Calculated properties

Task: estimate the PET-OMAD-S (machine-learned potential) result for SnPb3Se4 (space group #221) (remark: doubtful: the cell and its end members may not have kept one structure).
Answer: energy of mixing from PbSe and SnSe in the Fm-3m structure 2.930 meV/atom